DFT results

trigonal Ga<sub>2</sub>AlP<sub>2</sub>As in No. 156
functional: PET-MAD-S 1.6 (machine-learned potential)
bulk modulus B<sub>0</sub>: 74 GPa

tetragonal Zr<sub>3</sub>PbO<sub>8</sub> in No. 121
functional: AM05
electron effective mass m*: 0.89 m_e

211 MAX phase Ta<sub>2</sub>AlC, +1.2% biaxial strain in the (10-10) plane
functional: r2SCAN+SOC
DOS near E<sub>F</sub> (about ±0.2 eV): 0.335 states/eV per atom
E<sub>strain</sub>: 4.708 meV/atom
average in-plane stress (σ<sub>xx</sub> + σ<sub>yy</sub>)/2 (tensile > 0): 4.474 GPa

monoclinic Nb<sub>3</sub>Al<sub>5</sub>As in No. 5
functional: DFT-HSE06
DOS near E<sub>F</sub> (about ±0.2 eV): 0.204 states/eV per atom
arithmetic mean of the Voigt and Reuss shear moduli: 81.43 GPa
modulus of elasticity (Hill average): 205.3 GPa
Hill-averaged Poisson ratio: 0.261
aggregate compressional wave velocity V<sub>P</sub>: 6.748 km s⁻¹
shear sound speed (polycrystalline): 3.838 km s⁻¹

tetragonal Ir<sub>3</sub>In<sub>2</sub>Al in No. 123, +1.2% biaxial strain in the (001) plane
functional: DFT-HSE06
remark: without LO-TO splitting
ω<sub>max</sub>(Γ): 364 1/cm

tetragonal Ga<sub>2</sub>AlPAs<sub>2</sub> in No. 119
functional: DFT-r2SCAN
volume per atom: 22 A^3/atom

triclinic HgI<sub>2</sub>Cl in No. 1
functional: SCAN+rVV10
electron effective mass m*: 0.77 m_e

rhombohedral ordered In<sub>0.125</sub>Ga<sub>0.375</sub>Al<sub>0.5</sub>N in No. 160
functional: DFT-HSE06
formation enthalpy: -0.9 eV per atom